DFT results

| crystal | symmetry | method | formation energy [eV per atom] |
|---|---|---|---|
| LaScO3 (lanthanum scandate) | Pmm2, orthorhombic | MACE-MPA-0 (machine-learned potential) | -3.4 |
| PbAl2SnO6 | P4/mmm, tetragonal | SCAN | -2.1 |